Task: estimate the ωB97X-D3(BJ) result for the transition state of the gas-phase insertion Sn(CH3)4 + SiF2 → Sn(SiF2CH3)(CH3)3 (singlet path).
Answer: bond-breaking Sn···C distance 2.44 Å, Mayer bond order of the breaking Sn–C bond 0.45, bond-forming Sn···Si distance 2.65 Å, Mayer bond order of the incipient Sn···Si bond 0.63, bond-forming Si···C distance 2.17 Å and Mayer bond order of the incipient Si···C bond 0.66

Task: estimate the r²SCAN on HSE06 geometries result for a substitutional Sc impurity at the Si site (Sc$_\text{Si}$) in Si$_2$N$_2$O (space group Cmc2$_1$) (charge +1, spin 1, about C1 symmetry, nucleus: N with 2 Si at 1.73 Å and 1 Sc at 2.08 Å, 3.0 Å from the atom with the most spin) (remark: in a test radical the isotropic part was over 25% off the all-electron value).
Answer: ¹⁴N isotropic hyperfine coupling constant 17.7 MHz and axial part b of the ¹⁴N hyperfine interaction (A∥ = a$_{iso}$ + 2b) 14.8 MHz

Task: estimate the r²SCAN result for a Zn atom (bonded to 3 O and 1 H; to 4 O without the defect; 1.86 Å from the defect) at an O vacancy holding two H (charge 0; as two H on metals; the missing O was bonded to 4 Zn; nearest metals Zn at 1.7 Å, Zn at 2.0 Å, Zn at 2.1 Å, Zn at 2.6 Å and In at 3.1 Å) in indium zinc oxide (amorphous, 1 In per 5 Zn) (remark: such values missed their lab check; a learned potential made the glass).
Answer: ⁶⁷Zn C_Q 30.5 MHz and electric-field-gradient (EFG) asymmetry η 0.10

Q: What does RPBE on rescaled r²SCAN geometries give for the interstitial-substitutional H-O pair, with O replacing Ni and displaced from the ideal lattice site, in NiSi (space group Pnma) (isostructural with MnP, 96 atomic sites per supercell) (remark: not checked against measurements; may include binding to the vacancy beside O)?
A: The binding energy of the lowest-energy configuration found (positive = attractive) is 0.413 eV.

Q: What does optB86b-vdW on r²SCAN geometries give for Sb migration by the interstitial mechanism in NbB2 (space group P6/mmm) (remark: not checked against measurements)?
A: The in-plane migration barrier, (001) plane is 1.91 eV, the upper bound on the barrier to 3D long-range migration, E$_m$ is 4.20 eV, the dissolution energy of Sb at the rate-limiting saddle point (reference: bulk antimony) is 15.41 eV, the energy cost of the true interstitial over the most stable form, where it replaces a host atom on its site is 0.37 eV and the direct interstitial hopping barrier (no intermediate substitutional configuration) is 4.09 eV.

Q: What does r²SCAN+rVV10//rev-vdW-DF2 give for the reaction Ru(acac)2(CO)2* → Ru(acac)(CO)2* + acac* on Ru(0001) precovered with 15.7 Zn per nm² (1.59 nm² cell, acac: acetylacetonate) (remark: the same calculation in rev-vdW-DF2 missed its lab check on clean surfaces' barriers; DFT didn't follow the whole path)?
A: The intrinsic activation energy of the surface step, from the adsorbed reactant is 0.92 eV and the apparent activation barrier, referenced to the gas-phase reactant is 0.25 eV.

Q: What does ωB97M-V/SMD//B3LYP-D4 give for the aqueous cleavage of the Si-O bond of Si(OSiH3)F2-OSiH3 (a cluster model of SiO2) by HF2⁻ (4 further explicit waters, etchant at 1 mol/L, associative path) (remark: this method missed its lab check)?
A: The ΔG of the product complex vs. separated reactants (25 °C) is -8.4 kJ mol⁻¹.

Task: estimate the harmonic transition-state theory on rev-vdW-DF2 result for the reaction Rh(C2H4)2(acac)* → Rh(CH3C(O)CHC(CH2)O)(C2H4)2* + H* on Rh(211) precovered with 5.6 CH3 per nm² (1.78 nm² cell, acac: acetylacetonate) (remark: this method missed its lab check on clean surfaces' barriers; may be too fast, as any rise to the separated fragments isn't counted).
Answer: log10(k$_1$/s⁻¹), forward step, T = 200 °C 7.0, log10(k$_1$/s⁻¹), forward step, T = 300 °C 7.9, log10(k$_1$/s⁻¹), forward step, T = 400 °C 8.6 and log10 γ (reaction probability per gas-phase collision with the surface, no blocking by the layer, 300 °C) -4.4